First-principles data

Formula & Space group & Method & Formation energy per atom [eV/atom] \\
\hline
ZnCdHg8S4Se6 & C222 & SevenNet-l3i5+D3(BJ) (machine-learned potential) & -0.3 \\